{"formula": "orthorhombic LiIn2SnBr5", "sg": "Cmc2_1", "case": "Mössbauer hyperfine parameters of 119Sn", "xc": "r²SCAN+rVV10", "isomer shift against CaSnO3 or SnO2 (Sn) [mm/s]": 4.01, "quadrupole splitting (Sn) [mm/s]": 0.49, "field gradient Vzz (Sn) [×10²¹ V/m²]": -5.79, "field gradient's asymmetry (Sn)": 0.41}
{"formula": "hexagonal V4SnC2As", "sg": "P-6m2", "case": "Mössbauer hyperfine parameters of 119Sn", "xc": "r²SCAN", "isomer shift against CaSnO3 or SnO2 (Sn) [mm/s]": 1.99, "quadrupole splitting (Sn) [mm/s]": 2.28, "field gradient Vzz (Sn) [×10²¹ V/m²]": -27.5, "field gradient's asymmetry (Sn)": 0.00}
{"formula": "monoclinic Ac2MgSnS6", "sg": "P2_1/c", "case": "Mössbauer hyperfine parameters of 119Sn", "xc": "r²SCAN", "isomer shift against CaSnO3 or SnO2 (Sn) [mm/s]": 1.08, "quadrupole splitting (Sn) [mm/s]": -0.51, "field gradient Vzz (Sn) [×10²¹ V/m²]": 6.14, "field gradient's asymmetry (Sn)": 0.18}
{"formula": "rhombohedral YMg2Ag2Sn2", "sg": "R-3m", "case": "Mössbauer hyperfine parameters of 119Sn", "xc": "r²SCAN", "isomer shift against CaSnO3 or SnO2 (Sn) [mm/s]": 1.86, "quadrupole splitting (Sn) [mm/s]": -0.42, "field gradient Vzz (Sn) [×10²¹ V/m²]": 5.02, "field gradient's asymmetry (Sn)": 0.00}
{"formula": "Ca3CuAl3Sn2", "sg": "P-62m", "case": "119Sn Mössbauer spectrum", "xc": "r²SCAN", "isomer shift against CaSnO3 or SnO2 (Sn) [mm/s]": 1.94, "quadrupole splitting (Sn) [mm/s]": 1.91, "field gradient Vzz (Sn) [×10²¹ V/m²]": -23.1, "field gradient's asymmetry (Sn)": 0.00}
{"formula": "Pd5SnBi", "sg": "P4/mmm", "case": "119Sn Mössbauer spectrum", "xc": "r²SCAN", "isomer shift against CaSnO3 or SnO2 (Sn) [mm/s]": 1.60, "quadrupole splitting (Sn) [mm/s]": 0.37, "field gradient Vzz (Sn) [×10²¹ V/m²]": -4.49, "field gradient's asymmetry (Sn)": 0.00}
{"formula": "orthorhombic MgSn2", "sg": "Fddd", "case": "Mössbauer hyperfine parameters of 119Sn", "xc": "r²SCAN", "isomer shift against CaSnO3 or SnO2 (Sn) [mm/s]": 2.64, "quadrupole splitting (Sn) [mm/s]": -0.51, "field gradient Vzz (Sn) [×10²¹ V/m²]": 5.96, "field gradient's asymmetry (Sn)": 0.50}
{"formula": "CrSnTe3", "sg": "P21/m", "case": "119Sn Mössbauer spectrum", "xc": "r²SCAN+rVV10", "isomer shift against CaSnO3 or SnO2 (Sn) [mm/s]": 2.66, "quadrupole splitting (Sn) [mm/s]": 0.19, "field gradient Vzz (Sn) [×10²¹ V/m²]": -2.04, "field gradient's asymmetry (Sn)": 0.87}
{"formula": "trigonal CsHoSnCl6", "sg": "P312", "case": "Mössbauer hyperfine parameters of 119Sn", "xc": "r²SCAN+rVV10", "isomer shift against CaSnO3 or SnO2 (Sn) [mm/s]": 4.38, "quadrupole splitting (Sn) [mm/s]": -0.10, "field gradient Vzz (Sn) [×10²¹ V/m²]": 1.18, "field gradient's asymmetry (Sn)": 0.00}
{"formula": "tetragonal HfTiSnO6", "sg": "P4_2nm", "case": "Mössbauer hyperfine parameters of 119Sn", "xc": "r²SCAN", "isomer shift against CaSnO3 or SnO2 (Sn) [mm/s]": 0.05, "quadrupole splitting (Sn) [mm/s]": 0.37, "field gradient Vzz (Sn) [×10²¹ V/m²]": -4.46, "field gradient's asymmetry (Sn)": 0.26}
{"formula": "ZrSnO4", "sg": "I-4m2", "case": "119Sn Mössbauer spectrum", "xc": "r²SCAN", "isomer shift against CaSnO3 or SnO2 (Sn) [mm/s]": 0.07, "quadrupole splitting (Sn) [mm/s]": -0.30, "field gradient Vzz (Sn) [×10²¹ V/m²]": 3.67, "field gradient's asymmetry (Sn)": 0.00}
{"formula": "Sr2Pd4Zn3Sn", "sg": "P-4m2", "case": "119Sn Mössbauer spectrum", "xc": "r²SCAN", "isomer shift against CaSnO3 or SnO2 (Sn) [mm/s]": 1.87, "quadrupole splitting (Sn) [mm/s]": 0.61, "field gradient Vzz (Sn) [×10²¹ V/m²]": -7.41, "field gradient's asymmetry (Sn)": 0.00}
{"formula": "hexagonal Ti3SnN2", "sg": "P6_3/mmc", "case": "Mössbauer hyperfine parameters of 119Sn", "xc": "r²SCAN", "isomer shift against CaSnO3 or SnO2 (Sn) [mm/s]": 1.96, "quadrupole splitting (Sn) [mm/s]": 2.23, "field gradient Vzz (Sn) [×10²¹ V/m²]": -26.9, "field gradient's asymmetry (Sn)": 0.00}
{"formula": "Ba2SnBi4", "sg": "I4/mmm", "case": "119Sn Mössbauer spectrum", "xc": "r²SCAN+rVV10", "isomer shift against CaSnO3 or SnO2 (Sn) [mm/s]": 2.88, "quadrupole splitting (Sn) [mm/s]": -1.54, "field gradient Vzz (Sn) [×10²¹ V/m²]": 18.5, "field gradient's asymmetry (Sn)": 0.00}
{"formula": "tetragonal Zr5SnSb2", "sg": "I4/mcm", "case": "Mössbauer hyperfine parameters of 119Sn", "xc": "r²SCAN", "isomer shift against CaSnO3 or SnO2 (Sn) [mm/s]": 1.65, "quadrupole splitting (Sn) [mm/s]": -1.19, "field gradient Vzz (Sn) [×10²¹ V/m²]": 14.4, "field gradient's asymmetry (Sn)": 0.00}
{"formula": "monoclinic SnTeSe4", "sg": "C2/m", "case": "Mössbauer hyperfine parameters of 119Sn", "xc": "r²SCAN+rVV10", "isomer shift against CaSnO3 or SnO2 (Sn) [mm/s]": 1.42, "quadrupole splitting (Sn) [mm/s]": -0.04, "field gradient Vzz (Sn) [×10²¹ V/m²]": 0.40, "field gradient's asymmetry (Sn)": 0.74}
{"formula": "NiAuSn6", "sg": "R-3", "case": "119Sn Mössbauer spectrum", "xc": "r²SCAN", "isomer shift against CaSnO3 or SnO2 (Sn) [mm/s]": 2.49, "quadrupole splitting (Sn) [mm/s]": 1.22, "field gradient Vzz (Sn) [×10²¹ V/m²]": -14.5, "field gradient's asymmetry (Sn)": 0.29}
{"formula": "hafnium tin carbide MAX phase", "sg": "P6_3/mmc", "case": "Mössbauer hyperfine parameters of 119Sn", "xc": "r²SCAN", "isomer shift against CaSnO3 or SnO2 (Sn) [mm/s]": 2.00, "quadrupole splitting (Sn) [mm/s]": 2.36, "field gradient Vzz (Sn) [×10²¹ V/m²]": -28.4, "field gradient's asymmetry (Sn)": 0.00}
{"formula": "monoclinic SnSb2F8", "sg": "C2/m", "case": "Mössbauer hyperfine parameters of 119Sn", "xc": "r²SCAN+rVV10", "isomer shift against CaSnO3 or SnO2 (Sn) [mm/s]": 4.56, "quadrupole splitting (Sn) [mm/s]": 1.13, "field gradient Vzz (Sn) [×10²¹ V/m²]": -12.5, "field gradient's asymmetry (Sn)": 0.77}
{"formula": "monoclinic ordered CaSn0.5Ge0.5Se2", "sg": "P2/m", "case": "Mössbauer hyperfine parameters of 119Sn", "xc": "r²SCAN+rVV10", "isomer shift against CaSnO3 or SnO2 (Sn) [mm/s]": 4.03, "quadrupole splitting (Sn) [mm/s]": -0.06, "field gradient Vzz (Sn) [×10²¹ V/m²]": 0.67, "field gradient's asymmetry (Sn)": 0.02}
{"formula": "monoclinic CaIrGaSn", "sg": "C2/m", "case": "Mössbauer hyperfine parameters of 119Sn", "xc": "r²SCAN", "isomer shift against CaSnO3 or SnO2 (Sn) [mm/s]": 1.77, "quadrupole splitting (Sn) [mm/s]": -1.26, "field gradient Vzz (Sn) [×10²¹ V/m²]": 15.1, "field gradient's asymmetry (Sn)": 0.01}
{"formula": "orthorhombic Na2InSnCl5", "sg": "Cmc2_1", "case": "Mössbauer hyperfine parameters of 119Sn", "xc": "r²SCAN+rVV10", "isomer shift against CaSnO3 or SnO2 (Sn) [mm/s]": 4.08, "quadrupole splitting (Sn) [mm/s]": 0.63, "field gradient Vzz (Sn) [×10²¹ V/m²]": -7.54, "field gradient's asymmetry (Sn)": 0.21}
{"formula": "orthorhombic La5NiSn2", "sg": "Pbam", "case": "Mössbauer hyperfine parameters of 119Sn", "xc": "r²SCAN", "isomer shift against CaSnO3 or SnO2 (Sn) [mm/s]": 1.87, "quadrupole splitting (Sn) [mm/s]": 0.51, "field gradient Vzz (Sn) [×10²¹ V/m²]": -5.39, "field gradient's asymmetry (Sn)": 0.94}
{"formula": "monoclinic Pb2MgSnCl8", "sg": "P2/m", "case": "Mössbauer hyperfine parameters of 119Sn", "xc": "r²SCAN+rVV10", "isomer shift against CaSnO3 or SnO2 (Sn) [mm/s]": 4.37, "quadrupole splitting (Sn) [mm/s]": -0.37, "field gradient Vzz (Sn) [×10²¹ V/m²]": 4.36, "field gradient's asymmetry (Sn)": 0.29}